Simulation summary

compound; space group; case; method; lattice thermal conductivity κ_L [W/m·K]; isotopically pure κ_ph [W/m·K]; lattice contribution to the thermal conductivity with 100 nm grains [W/m·K]; lattice contribution to the thermal diffusivity [mm²/s]; isochoric heat capacity Cv [MJ/(m³ K)]; heat-capacity-weighted anharmonic phonon linewidth as a percentage of frequency
trigonal zinc tantalate; P321, trigonal; absolute temperature 300 K; r2SCAN meta-GGA; 5.0; 5.0; 3.3; 1.8; 2.84; 2.6